Relaxed structures from a DFT study of Ti on Cd's site in Mg3CdTe4 (P-43m)

They can include metastable forms and reference structures, such as a clean host or a free molecule. Learned potentials proposed many of the starting structures, and made any amorphous part.

A periodic cell (Cd5Mg18Te24Ti, charge +2), relaxed in r2SCAN+rVV10:
48
Lattice="6.4584 -6.4584 6.4584 6.4584 -6.4584 -6.4584 6.4584 12.9167 0" pbc="T T T"
Te 7.981 -4.928 -4.934
Te 11.391 4.933 -4.941
Te 11.277 -1.663 -4.819
Te 8.097 1.661 -4.814
Mg 9.69 0 -3.254
Mg 9.729 -6.505 -3.206
Mg 6.406 -3.183 -3.206
Mg 12.967 3.187 -3.21
Mg 9.648 6.504 -3.21
Te 11.256 -4.807 -1.653
Te 8.115 -1.657 -1.665
Te 11.264 1.659 -1.665
Te 8.119 4.806 -1.658
Te 8.095 -8.096 -1.644
Te 4.819 -4.819 -1.641
Te 14.525 -1.61 -1.613
Te 4.845 1.607 -1.61
Te 11.387 -11.379 -1.527
Te 7.969 11.388 -1.517
Mg 16.099 -3.262 -0.061
Mg 3.27 3.259 -0.06
Ti 12.909 -12.906 0.003
Cd 6.458 -6.457 0
Cd 12.904 -6.399 0.002
Mg 9.694 -3.218 0.008
Cd 6.514 -0.02 -0.002
Cd 12.861 0.02 0
Mg 9.68 3.218 0.004
Cd 6.472 6.396 -0.003
Mg 9.653 -9.648 0.055
Mg 9.717 9.652 0.05
Te 11.27 -8.066 1.637
Te 8.084 -4.829 1.628
Te 4.835 -1.647 1.634
Te 11.272 -1.628 1.645
Te 8.101 1.629 1.643
Te 14.533 1.65 1.638
Te 11.287 4.831 1.625
Te 8.1 8.071 1.631
Mg 9.706 -6.396 3.218
Mg 6.527 -3.19 3.211
Mg 12.901 -3.224 3.227
Mg 9.684 -0.001 3.238
Mg 6.468 3.221 3.226
Mg 12.839 3.19 3.211
Mg 9.659 6.395 3.211
Te 8.074 -1.614 4.86
Te 11.296 1.611 4.86

A periodic cell (Cd5Mg18Te24Ti, net moment 2 μB), relaxed in r2SCAN+rVV10:
48
Lattice="6.4584 -6.4584 6.4584 6.4584 -6.4584 -6.4584 6.4584 12.9167 0" pbc="T T T"
Te 8.077 -4.837 -4.837
Te 11.283 -1.635 -4.824
Te 8.089 1.636 -4.822
Te 11.294 4.839 -4.839
Mg 9.685 -6.455 -3.226
Mg 6.462 -3.224 -3.229
Mg 12.913 -3.23 -3.228
Mg 9.689 0.003 -3.233
Mg 6.455 3.23 -3.228
Mg 12.911 3.226 -3.231
Mg 9.689 6.457 -3.228
Te 4.826 -4.822 -1.635
Te 11.277 -4.821 -1.632
Te 8.097 -1.631 -1.636
Te 14.549 -1.636 -1.634
Te 4.82 1.635 -1.634
Te 11.281 1.634 -1.632
Te 17.747 1.625 -1.621
Te 8.097 4.82 -1.637
Te 14.546 4.823 -1.637
Mg 9.683 -9.683 -0.001
Cd 6.457 -6.458 0.001
Cd 12.913 -6.457 0
Mg 3.23 -3.231 -0.003
Mg 9.686 -3.227 0.004
Mg 16.142 -3.23 0.003
Cd 6.456 -0.001 -0.003
Cd 12.92 0.002 0.001
Mg 3.228 3.23 0.003
Mg 9.686 3.228 0.002
Cd 6.462 6.454 -0.004
Te 11.278 -8.09 1.637
Te 8.088 -4.822 1.635
Te 4.82 -1.632 1.635
Te 11.283 -1.632 1.635
Te 8.088 1.634 1.634
Te 14.552 1.636 1.638
Te 11.28 4.825 1.634
Te 8.092 8.091 1.633
Mg 9.681 -6.46 3.23
Mg 6.452 -3.226 3.23
Mg 9.684 0 3.228
Mg 12.912 3.226 3.23
Mg 9.685 6.46 3.229
Te 8.09 -1.633 4.827
Te 11.279 1.63 4.827
Te 14.534 4.836 4.837
Ti 6.455 -6.456 6.455

A periodic cell (Cd5Mg18Te24Ti, charge -2, net moment 2 μB), relaxed in r2SCAN+rVV10:
48
Lattice="6.4584 -6.4584 6.4584 6.4584 -6.4584 -6.4584 6.4584 12.9167 0" pbc="T T T"
Te 7.891 -5.029 -5.053
Te 11.212 -1.718 -4.847
Te 11.29 4.848 -4.6
Mg 6.461 -3.316 -3.361
Mg 9.578 -6.469 -3.349
Mg 9.621 0.027 -3.347
Mg 12.854 -3.279 -3.24
Mg 12.969 3.111 -3.239
Mg 9.575 6.548 -3.234
Te 11.204 -4.904 -1.687
Te 4.811 -4.782 -1.658
Te 8.077 -1.685 -1.734
Te 11.25 1.558 -1.672
Te 4.87 1.665 -1.672
Te 8.038 4.818 -1.663
Te 14.56 4.799 -1.659
Te 11.233 -11.078 -1.573
Te 1.845 -1.649 -1.582
Te 14.357 -1.65 -1.611
Mg 16.713 -2.661 -0.471
Mg 9.661 -3.259 -0.051
Cd 6.459 -0.049 -0.067
Mg 9.648 3.188 -0.105
Cd 12.897 6.448 -0.1
Cd 12.986 -6.368 0.027
Mg 3.149 3.13 -0.009
Cd 12.941 0.096 0.099
Mg 16.031 3.25 0.13
Cd 6.528 6.44 0.127
Mg 9.663 9.56 0.121
Te 11.247 4.799 1.446
Te 14.689 -4.686 1.472
Te 11.313 -8.041 1.61
Te 8.058 -4.846 1.624
Te 11.248 -1.678 1.591
Te 4.837 -1.636 1.617
Te 8.081 1.599 1.609
Te 14.373 1.801 1.802
Te 8.228 7.903 1.81
Mg 12.982 -3.265 3.115
Mg 9.731 -6.439 3.221
Mg 6.457 -3.205 3.236
Mg 9.698 -0.04 3.214
Mg 12.453 3.776 3.769
Mg 10.207 5.993 3.765
Te 8.091 -1.633 4.823
Te 11.307 1.456 4.86
Ti 12.534 6.086 6.081

A periodic cell (Cd5Mg18Te24Ti, charge -2, net moment 4 μB), relaxed in r2SCAN+rVV10:
48
Lattice="6.4584 -6.4584 6.4584 6.4584 -6.4584 -6.4584 6.4584 12.9167 0" pbc="T T T"
Te 7.994 -4.862 -4.858
Te 11.24 -1.658 -4.813
Te 8.098 1.662 -4.826
Te 11.309 4.888 -4.837
Mg 9.62 -6.428 -3.267
Mg 6.454 -3.245 -3.24
Mg 12.89 -3.224 -3.224
Mg 9.67 0.013 -3.237
Mg 6.445 3.206 -3.226
Mg 12.87 3.263 -3.247
Mg 9.696 6.448 -3.24
Te 11.247 -4.82 -1.667
Te 14.56 -1.644 -1.656
Te 8.068 4.807 -1.659
Te 14.565 4.787 -1.656
Te 11.318 -11.317 -1.576
Te 4.818 -4.816 -1.634
Te 8.082 -1.623 -1.635
Te 4.797 1.624 -1.628
Te 11.276 1.625 -1.632
Cd 12.932 -6.482 -0.028
Mg 9.667 -3.241 -0.011
Mg 16.19 -3.176 0.032
Cd 6.442 -0.002 0.011
Cd 12.931 -0.021 -0.007
Mg 3.172 3.185 0.04
Mg 9.669 3.232 -0.021
Mg 16.169 3.199 -0.017
Cd 12.927 6.433 -0.015
Cd 6.453 6.479 0.016
Mg 9.686 9.676 0.009
Te 11.276 -8.107 1.64
Te 8.088 -4.811 1.648
Te 11.273 -1.653 1.623
Te 4.799 -1.627 1.642
Te 8.082 1.645 1.637
Te 14.54 1.626 1.624
Te 11.234 4.817 1.633
Te 8.093 8.121 1.677
Mg 9.683 -6.479 3.213
Mg 6.398 -3.267 3.237
Mg 9.669 -0.022 3.211
Mg 12.855 3.203 3.195
Mg 9.714 6.512 3.26
Te 14.592 4.709 4.725
Te 8.106 -1.691 4.773
Te 11.23 1.634 4.799
Ti 13.012 6.329 6.339

A periodic cell (Cd5Mg18Te24Ti, charge -4), relaxed in r2SCAN+rVV10 with forces of up to 0.12 eV/Å left:
48
Lattice="6.4584 -6.4584 6.4584 6.4584 -6.4584 -6.4584 6.4584 12.9167 0" pbc="T T T"
Te 7.859 -5.095 -5.111
Te 11.292 4.893 -4.561
Mg 9.553 -6.48 -3.368
Mg 6.476 -3.357 -3.415
Mg 9.632 0.001 -3.367
Mg 12.842 -3.273 -3.231
Mg 12.945 3.14 -3.241
Mg 9.583 6.567 -3.225
Te 8.088 -1.731 -1.783
Te 11.186 -4.927 -1.703
Te 4.807 -4.74 -1.653
Te 11.259 1.518 -1.685
Te 4.9 1.678 -1.677
Te 8.016 4.842 -1.673
Te 14.378 -1.688 -1.633
Te 14.556 4.807 -1.641
Te 11.253 -11.045 -1.503
Te 1.854 -1.587 -1.533
Mg 16.829 -2.604 -0.491
Mg 9.648 3.189 -0.153
Mg 9.633 -3.294 -0.064
Cd 6.532 -0.053 -0.059
Cd 12.847 6.443 -0.092
Cd 12.995 -6.356 0.042
Mg 3.129 3.085 -0.025
Cd 13 0.062 0.098
Mg 16.045 3.267 0.147
Cd 6.499 6.488 0.142
Mg 9.657 9.617 0.134
Te 11.216 4.758 1.426
Te 14.706 -4.676 1.492
Te 11.315 -8.025 1.633
Te 8.042 -4.853 1.644
Te 11.216 -1.704 1.563
Te 4.867 -1.624 1.645
Te 8.106 1.641 1.623
Te 4.73 4.7 1.586
Te 14.379 1.818 1.813
Te 8.228 7.947 1.827
Mg 12.975 -3.244 3.103
Mg 9.689 -0.057 3.207
Mg 9.726 -6.437 3.252
Mg 6.427 -3.229 3.271
Mg 12.444 3.865 3.845
Mg 10.317 5.99 3.831
Te 8.088 -1.646 4.82
Te 11.283 1.431 4.813
Ti 12.4 5.966 5.975

A periodic cell (Cd5Mg18Te24Ti, charge -4, net moment 2 μB), relaxed in r2SCAN+rVV10:
48
Lattice="6.4584 -6.4584 6.4584 6.4584 -6.4584 -6.4584 6.4584 12.9167 0" pbc="T T T"
Te 8.012 -4.834 -4.83
Te 11.224 -1.701 -4.767
Te 8.137 1.737 -4.774
Te 11.352 4.861 -4.82
Mg 9.66 -6.408 -3.257
Mg 9.721 6.441 -3.261
Mg 6.425 -3.227 -3.246
Mg 12.915 -3.217 -3.191
Mg 9.676 0.019 -3.245
Mg 6.44 3.23 -3.195
Mg 12.927 3.228 -3.247
Te 8.166 -8.16 -1.683
Te 4.755 -4.751 -1.655
Te 11.281 -4.82 -1.651
Te 8.108 -1.65 -1.676
Te 14.617 -1.635 -1.656
Te 11.273 1.647 -1.659
Te 8.1 4.816 -1.669
Te 4.774 1.635 -1.638
Cd 12.911 6.437 -0.122
Mg 9.734 -9.714 0.024
Mg 9.681 -3.247 -0.027
Mg 16.222 -3.171 0.026
Cd 12.898 -0.056 -0.007
Cd 6.489 0.023 -0.001
Mg 3.175 3.19 0.029
Mg 9.689 3.246 -0.028
Mg 9.636 9.718 0.019
Cd 12.96 -6.526 0.065
Cd 6.451 6.483 0.062
Te 8.074 -4.817 1.6
Te 4.79 -1.611 1.632
Te 14.554 1.623 1.629
Te 11.283 4.816 1.608
Te 11.235 -1.678 1.666
Te 8.122 1.692 1.669
Te 8.181 8.095 1.741
Te 11.176 -8.093 1.754
Mg 6.461 -3.212 3.178
Mg 9.682 0.005 3.217
Mg 12.861 3.195 3.189
Mg 9.577 -6.456 3.293
Mg 9.817 6.478 3.301
Te 8.148 -1.694 4.744
Te 11.236 1.65 4.785
Te 14.453 4.755 4.815
Te 4.906 -4.761 4.855
Ti 6.478 -6.471 6.416

A periodic cell (Cd5Mg18Te24Ti, charge -3, net moment 3 μB), relaxed in r2SCAN+rVV10 with forces of up to 0.19 eV/Å left:
48
Lattice="6.4584 -6.4584 6.4584 6.4584 -6.4584 -6.4584 6.4584 12.9167 0" pbc="T T T"
Te 7.85 -5.062 -5.076
Te 11.195 -1.727 -4.85
Te 11.307 4.86 -4.569
Mg 9.549 -6.462 -3.372
Mg 6.463 -3.337 -3.383
Mg 9.62 0.027 -3.345
Mg 12.842 -3.27 -3.23
Mg 12.964 3.126 -3.242
Mg 9.597 6.539 -3.243
Te 11.193 -4.911 -1.694
Te 4.804 -4.763 -1.654
Te 8.071 -1.688 -1.743
Te 11.253 1.545 -1.667
Te 4.868 1.675 -1.662
Te 8.031 4.827 -1.656
Te 14.574 4.796 -1.652
Te 11.236 -11.054 -1.573
Te 1.888 -1.665 -1.608
Te 14.357 -1.659 -1.607
Mg 16.763 -2.621 -0.465
Mg 9.655 -3.262 -0.056
Cd 6.466 -0.045 -0.063
Mg 9.655 3.194 -0.116
Cd 12.885 6.442 -0.128
Cd 12.981 -6.367 0.032
Mg 3.113 3.101 0.013
Cd 12.956 0.089 0.103
Mg 16.056 3.238 0.122
Cd 6.522 6.445 0.137
Mg 9.656 9.581 0.125
Te 11.245 4.795 1.432
Te 14.683 -4.679 1.483
Te 11.317 -8.037 1.613
Te 8.058 -4.844 1.618
Te 11.238 -1.679 1.593
Te 4.839 -1.622 1.619
Te 8.083 1.612 1.616
Te 14.381 1.799 1.8
Te 8.228 7.906 1.816
Mg 12.976 -3.255 3.127
Mg 9.734 -6.435 3.224
Mg 6.443 -3.209 3.239
Mg 9.695 -0.04 3.226
Mg 12.449 3.799 3.792
Mg 10.252 5.985 3.799
Te 8.088 -1.637 4.827
Te 11.299 1.446 4.867
Ti 12.523 6.032 6.015

A periodic cell (Cd5Mg18Te24Ti, charge -3, net moment 5 μB), relaxed in r2SCAN+rVV10 with forces of up to 0.13 eV/Å left:
48
Lattice="6.4584 -6.4584 6.4584 6.4584 -6.4584 -6.4584 6.4584 12.9167 0" pbc="T T T"
Te 7.861 -5.058 -5.004
Te 11.161 -1.746 -4.817
Te 11.204 4.757 -4.388
Mg 9.57 -6.416 -3.305
Mg 6.499 -3.33 -3.324
Mg 9.645 0.066 -3.326
Mg 12.874 -3.261 -3.242
Mg 13.01 3.172 -3.101
Mg 9.614 6.566 -3.107
Te 11.252 -4.872 -1.674
Te 8.09 -1.635 -1.736
Te 14.482 -1.637 -1.679
Te 4.838 1.655 -1.694
Te 8.184 -8.12 -1.583
Te 4.81 -4.717 -1.599
Te 11.277 1.553 -1.603
Te 8.029 4.808 -1.613
Mg 16.678 -2.74 -0.297
Mg 9.673 -3.232 -0.079
Cd 6.425 -0.041 -0.055
Mg 9.776 -9.753 0.013
Cd 13.019 -6.381 0.046
Ti 19.004 -0.427 -0.027
Mg 3.102 3.074 0.016
Mg 9.677 3.215 -0.038
Cd 12.894 6.442 -0.022
Mg 9.607 9.763 0
Cd 12.954 -0.021 0.065
Cd 6.384 6.422 0.074
Te 14.743 -4.63 1.467
Te 11.35 -8.094 1.618
Te 8.098 -4.775 1.616
Te 11.264 -1.693 1.616
Te 4.786 -1.609 1.644
Te 8.072 1.612 1.607
Te 11.229 4.79 1.62
Te 14.509 1.707 1.687
Te 8.107 8.082 1.665
Mg 12.998 -3.276 3.146
Mg 9.705 -6.47 3.17
Mg 6.399 -3.244 3.231
Mg 9.654 -0.056 3.199
Mg 9.737 6.445 3.296
Mg 12.847 3.35 3.364
Te 8.12 -8.004 4.801
Te 4.879 -4.868 4.84
Te 8.079 -1.677 4.81
Te 11.274 1.541 4.751

A periodic cell (Cd5Mg18Te24Ti, charge -1, net moment 3 μB), relaxed in r2SCAN+rVV10:
48
Lattice="6.4584 -6.4584 6.4584 6.4584 -6.4584 -6.4584 6.4584 12.9167 0" pbc="T T T"
Te 8.056 -4.836 -4.83
Te 11.282 -1.636 -4.82
Te 8.091 1.638 -4.819
Te 11.316 4.841 -4.827
Mg 9.654 -6.441 -3.257
Mg 9.716 6.443 -3.252
Mg 6.456 -3.247 -3.238
Mg 12.907 -3.232 -3.222
Mg 9.691 0.005 -3.228
Mg 6.46 3.228 -3.221
Mg 12.919 3.252 -3.243
Te 11.274 -11.269 -1.641
Te 8.107 -8.1 -1.63
Te 11.277 -4.836 -1.639
Te 8.094 -1.631 -1.639
Te 14.551 -1.643 -1.63
Te 4.819 1.639 -1.627
Te 11.29 1.636 -1.635
Te 8.096 4.829 -1.641
Te 11.267 8.103 -1.625
Cd 12.912 -6.468 0.006
Mg 3.212 -3.209 -0.006
Mg 9.681 -3.238 -0.005
Mg 16.166 -3.201 0.042
Cd 6.457 -0.003 0
Cd 12.917 -0.003 0.003
Mg 3.207 3.205 0.039
Mg 9.692 3.236 -0.006
Mg 16.152 3.215 -0.003
Cd 6.465 6.465 0.002
Cd 12.915 6.456 -0.016
Te 11.276 -8.094 1.641
Te 8.094 -4.82 1.643
Te 4.819 -1.623 1.634
Te 11.275 -1.642 1.638
Te 8.094 1.642 1.634
Te 14.55 1.625 1.635
Te 11.271 4.823 1.644
Te 8.095 8.095 1.638
Mg 9.68 -6.474 3.241
Mg 6.446 -3.223 3.229
Mg 9.684 0.001 3.234
Mg 12.92 3.227 3.229
Mg 9.685 6.475 3.242
Te 8.101 -1.64 4.827
Te 11.269 1.639 4.829
Te 14.549 4.813 4.817
Ti 6.453 -6.454 6.409

A periodic cell (Cd5Mg18Te24Ti, charge +1, net moment 1 μB), relaxed in r2SCAN+rVV10 with forces of up to 0.12 eV/Å left:
48
Lattice="6.4584 -6.4584 6.4584 6.4584 -6.4584 -6.4584 6.4584 12.9167 0" pbc="T T T"
Ti 6.452 -6.452 -6.452
Te 8.022 -4.895 -4.891
Te 11.347 4.898 -4.894
Te 11.277 -1.656 -4.823
Te 8.094 1.655 -4.822
Mg 9.687 0 -3.25
Mg 9.704 -6.486 -3.226
Mg 6.429 -3.211 -3.228
Mg 12.941 3.213 -3.231
Mg 9.669 6.489 -3.226
Te 8.103 -1.65 -1.66
Te 11.273 1.649 -1.66
Te 8.113 4.815 -1.653
Te 11.348 -11.348 -1.564
Te 4.818 -4.815 -1.638
Te 11.26 -4.816 -1.65
Te 14.534 -1.624 -1.622
Te 4.839 1.623 -1.619
Te 14.554 4.816 -1.641
Mg 9.673 -9.671 0.029
Cd 6.458 -6.459 -0.002
Cd 12.903 -6.423 0.001
Mg 9.687 -3.222 0.001
Mg 16.128 -3.237 -0.029
Cd 6.492 -0.017 -0.001
Cd 12.884 0.014 0
Mg 3.242 3.236 -0.029
Mg 9.686 3.222 -0.001
Cd 6.471 6.419 -0.001
Mg 9.696 9.675 0.025
Te 11.267 -8.074 1.64
Te 8.088 -4.825 1.631
Te 4.834 -1.649 1.639
Te 11.273 -1.63 1.639
Te 8.099 1.632 1.638
Te 14.534 1.652 1.642
Te 11.283 4.826 1.629
Te 8.102 8.078 1.636
Mg 9.69 -6.423 3.234
Mg 6.494 -3.217 3.232
Mg 12.907 -3.223 3.228
Mg 9.685 0 3.237
Mg 6.463 3.222 3.227
Mg 12.874 3.22 3.235
Mg 9.678 6.425 3.229
Te 8.083 -1.621 4.847
Te 11.288 1.619 4.848
Te 14.474 4.897 4.899

A periodic cell (Cd11Mg36Te48Ti, charge +2), relaxed in r2SCAN+rVV10:
96
Lattice="6.4584 12.9167 6.4584 6.4584 6.4584 -12.9167 -6.4584 12.9167 -6.4584" pbc="T T T"
Mg 0.061 16.106 -16.105
Te 1.616 17.754 -14.532
Te 4.829 27.449 -14.542
Mg 3.191 9.729 -12.852
Cd -0.002 12.926 -12.909
Mg 3.231 16.15 -12.903
Cd -0.004 19.376 -12.859
Cd 6.456 19.37 -12.917
Mg 3.219 22.587 -12.911
Ti 6.458 32.287 -12.915
Te 4.84 11.305 -11.301
Te 1.63 14.555 -11.279
Te -1.649 17.733 -11.264
Te 4.818 17.751 -11.279
Te 1.635 21.011 -11.266
Te 8.103 21.014 -11.267
Te 4.819 24.178 -11.284
Te 8.08 27.444 -11.292
Mg 3.188 6.522 -9.651
Mg -0.004 9.699 -9.68
Mg 6.393 9.727 -9.653
Mg 3.232 12.929 -9.686
Mg -3.194 12.979 -9.725
Mg 0.007 16.154 -9.679
Mg 6.447 16.153 -9.693
Mg 9.645 19.317 -9.726
Mg 3.216 19.367 -9.676
Mg 6.446 22.592 -9.681
Mg 3.232 25.819 -9.699
Te 4.836 8.078 -8.08
Te 1.651 11.274 -8.106
Te 8.1 11.26 -8.112
Te -1.623 14.537 -8.079
Te 4.829 14.557 -8.098
Te 1.622 17.747 -8.074
Te 8.074 17.759 -8.079
Te 4.802 21.018 -8.09
Te 1.637 24.197 -8.106
Te 8.097 24.183 -8.091
Te 4.816 27.477 -8.11
Te 11.393 20.902 -7.98
Mg 3.235 3.241 -6.46
Cd 0.005 6.466 -6.458
Mg 3.236 9.696 -6.45
Cd 0.056 12.918 -6.462
Cd 6.465 12.922 -6.475
Mg 3.227 16.144 -6.466
Mg 9.648 16.112 -6.524
Mg -3.194 16.186 -6.522
Cd -0.017 19.381 -6.451
Cd 6.4 19.378 -6.459
Mg 3.207 22.604 -6.46
Mg -3.191 9.648 -6.394
Te -4.935 14.441 -4.934
Te 11.389 17.846 -4.929
Te 1.636 8.096 -4.827
Te -1.617 11.296 -4.841
Te 4.841 11.288 -4.836
Te 1.649 14.552 -4.822
Te 8.116 14.562 -4.83
Te -1.654 17.719 -4.815
Te 4.806 17.74 -4.82
Te 1.626 21.02 -4.797
Te 8.07 21.002 -4.835
Te 4.801 24.198 -4.815
Mg 0.064 3.269 -3.265
Mg -0.071 22.571 -3.267
Mg -3.222 6.451 -3.22
Mg 3.23 6.471 -3.225
Mg 0.012 9.692 -3.227
Mg 6.449 9.686 -3.229
Mg -3.19 12.851 -3.189
Mg 3.238 12.908 -3.241
Mg 0.004 16.129 -3.237
Mg 6.452 16.146 -3.25
Mg 3.215 19.361 -3.222
Te 4.823 14.558 -1.655
Te 8.099 17.738 -1.656
Te 1.615 4.847 -1.617
Te -1.649 8.114 -1.648
Te 4.817 8.099 -1.628
Te 1.636 11.293 -1.638
Te -1.649 14.551 -1.648
Te 1.632 17.719 -1.636
Te 4.805 21.019 -1.639
Te 1.526 24.303 -1.527
Cd 6.457 12.92 -0.056
Cd 0 6.527 0
Mg 3.222 9.696 -0.009
Mg 3.233 16.131 -0.009
Cd -0.004 19.322 -0.003
Te 1.645 8.115 1.646
Te 4.834 11.304 1.617
Te 8.081 14.542 1.614
Te 4.824 17.723 1.642
Mg 3.218 6.455 3.219

A periodic cell (Cd11Mg36Te48Ti, net moment 2 μB), relaxed in r2SCAN+rVV10:
96
Lattice="6.4584 12.9167 6.4584 6.4584 6.4584 -12.9167 -6.4584 12.9167 -6.4584" pbc="T T T"
Te 1.632 17.74 -14.551
Cd -0.001 12.918 -12.917
Mg 3.227 16.146 -12.914
Cd -0.001 19.377 -12.915
Mg 3.228 22.602 -12.916
Te 4.823 11.279 -11.284
Te 1.634 14.551 -11.279
Te 8.096 14.552 -11.277
Te -1.636 17.741 -11.28
Te 4.823 17.741 -11.28
Te 1.634 21.01 -11.28
Te 4.823 24.198 -11.284
Te 8.093 27.47 -11.279
Mg -0.002 9.688 -9.688
Mg 6.46 9.686 -9.689
Mg 3.229 12.915 -9.687
Mg -0.002 16.146 -9.686
Mg 6.458 16.147 -9.686
Mg 3.227 19.374 -9.685
Mg 6.456 22.603 -9.688
Mg 3.23 25.832 -9.688
Mg 6.453 29.062 -9.687
Te 4.821 8.092 -8.096
Te 1.634 11.281 -8.094
Te 8.093 11.279 -8.094
Te -1.639 14.55 -8.094
Te 4.821 14.553 -8.094
Te 1.631 17.741 -8.09
Te 8.094 17.741 -8.09
Te 4.82 21.011 -8.092
Te 11.298 20.99 -8.073
Te 1.635 24.2 -8.094
Te 8.091 24.197 -8.095
Te 4.819 27.47 -8.092
Mg 3.228 3.23 -6.457
Cd -0.002 6.46 -6.459
Mg 3.229 9.687 -6.458
Cd 0.001 12.918 -6.459
Cd 6.46 12.919 -6.46
Mg -3.232 16.144 -6.454
Mg 3.229 16.147 -6.457
Mg 9.689 16.148 -6.452
Cd -0.002 19.378 -6.456
Cd 6.456 19.376 -6.457
Mg 3.227 22.605 -6.457
Mg 9.685 22.603 -6.461
Te 1.636 8.092 -4.823
Te -1.635 11.282 -4.826
Te 4.827 11.282 -4.827
Te -4.843 14.532 -4.841
Te 1.636 14.551 -4.823
Te 8.095 14.551 -4.821
Te -1.637 17.739 -4.823
Te 4.822 17.743 -4.822
Te 11.304 17.761 -4.843
Te 1.635 21.01 -4.82
Te 8.092 21.01 -4.822
Te 4.822 24.198 -4.825
Mg 3.227 6.457 -3.227
Mg 0 9.688 -3.23
Mg 6.458 9.688 -3.229
Mg -3.231 12.917 -3.23
Mg 3.231 12.915 -3.23
Mg -0.002 16.144 -3.23
Mg 6.458 16.146 -3.231
Mg -3.229 19.373 -3.228
Mg 3.227 19.374 -3.227
Mg 9.687 19.37 -3.23
Mg 0.004 22.607 -3.227
Mg 3.227 25.828 -3.229
Te 1.63 4.82 -1.633
Te -1.639 8.097 -1.638
Te 4.821 8.095 -1.636
Te 1.636 11.282 -1.635
Te -1.639 14.552 -1.638
Te 4.823 14.553 -1.637
Te 1.631 17.739 -1.634
Te 8.09 17.74 -1.634
Te -1.638 21.015 -1.637
Te 4.821 21.011 -1.637
Te 1.614 24.22 -1.612
Ti -0.001 0 0
Cd -0.001 6.463 0
Mg 3.23 9.688 0.002
Cd -0.001 12.918 -0.001
Cd 6.459 12.918 -0.002
Mg 3.228 16.145 -0.001
Cd -0.002 19.377 -0.001
Mg 3.227 22.605 -0.003
Te 4.827 11.284 1.636
Te 1.635 14.554 1.636
Te 8.093 14.551 1.637
Te 4.822 17.738 1.634
Mg 3.228 12.919 3.23
Mg 6.452 16.143 3.23
Mg 3.229 19.373 3.229

A periodic cell (Cd11Mg36Te48Ti, charge +1, net moment 1 μB), relaxed in r2SCAN+rVV10:
96
Lattice="6.4584 12.9167 6.4584 6.4584 6.4584 -12.9167 -6.4584 12.9167 -6.4584" pbc="T T T"
Mg 3.233 12.909 -16.138
Mg 0.025 16.142 -16.138
Mg 3.246 19.338 -16.121
Te 4.815 14.563 -14.557
Te 1.623 17.742 -14.537
Ti 6.457 6.458 -12.913
Mg 3.216 9.705 -12.883
Cd 0 12.923 -12.915
Cd 6.459 12.954 -12.914
Mg 3.23 16.148 -12.905
Cd -0.003 19.379 -12.889
Cd 6.458 19.374 -12.915
Mg 3.224 22.595 -12.917
Cd 6.455 25.814 -12.917
Te 4.835 11.292 -11.29
Te 1.631 14.553 -11.276
Te 8.101 14.563 -11.272
Te -1.642 17.739 -11.274
Te 4.823 17.745 -11.277
Te 1.635 21.012 -11.275
Te 8.099 21.012 -11.272
Te 4.821 24.189 -11.285
Te 8.087 27.459 -11.281
Mg 3.209 6.494 -9.664
Mg -0.003 9.696 -9.682
Mg 6.432 9.691 -9.686
Mg 3.232 12.922 -9.685
Mg -3.212 12.951 -9.71
Mg 0.001 16.152 -9.68
Mg 6.455 16.15 -9.687
Mg 3.22 19.369 -9.68
Mg 6.451 22.597 -9.683
Mg 3.232 25.827 -9.694
Te 4.829 8.094 -8.085
Te 1.641 11.28 -8.097
Te 8.092 11.262 -8.112
Te -1.633 14.546 -8.086
Te 4.826 14.556 -8.094
Te 1.624 17.747 -8.077
Te 8.084 17.751 -8.083
Te 4.808 21.015 -8.09
Te 1.635 24.202 -8.099
Te 8.097 24.185 -8.089
Te 4.823 27.48 -8.108
Te 11.323 20.923 -8.016
Mg 3.232 3.238 -6.461
Cd 0 6.462 -6.456
Mg 3.232 9.696 -6.451
Cd 0.024 12.919 -6.458
Cd 6.467 12.921 -6.47
Mg 3.228 16.147 -6.46
Mg 9.673 16.133 -6.49
Mg -3.221 16.161 -6.488
Cd 6.43 19.382 -6.456
Mg 3.214 22.605 -6.456
Mg -3.215 9.671 -6.425
Cd -0.013 19.382 -6.447
Te -4.868 14.461 -4.896
Te 11.324 17.826 -4.894
Te 1.635 8.095 -4.825
Te -1.628 11.288 -4.831
Te 4.837 11.289 -4.831
Te 1.64 14.552 -4.822
Te 8.108 14.56 -4.829
Te -1.649 17.725 -4.821
Te 4.816 17.744 -4.82
Te 1.624 21.023 -4.798
Te 8.082 21.009 -4.825
Te 4.813 24.201 -4.822
Mg 0.025 3.234 -3.229
Mg 3.227 6.463 -3.225
Mg 0.006 9.691 -3.226
Mg 6.454 9.688 -3.228
Mg 3.234 12.911 -3.236
Mg -0.001 16.136 -3.233
Mg 6.456 16.146 -3.24
Mg 3.22 19.367 -3.223
Mg -0.029 22.604 -3.229
Te 1.621 4.833 -1.625
Te 4.818 8.096 -1.631
Te 1.636 11.287 -1.635
Te -1.644 14.548 -1.643
Te 4.822 14.556 -1.645
Te 1.629 17.73 -1.633
Te 8.094 17.743 -1.645
Te -1.634 21.003 -1.634
Te 4.811 21.016 -1.635
Te 1.594 24.288 -1.559
Mg 3.226 9.691 -0.002
Cd 6.456 12.922 -0.025
Mg 3.23 16.138 -0.003
Te 4.831 11.289 1.628
Te 8.086 14.554 1.624
Te 4.827 17.722 1.648
Mg 3.223 6.452 3.224
Mg 3.208 12.885 3.209
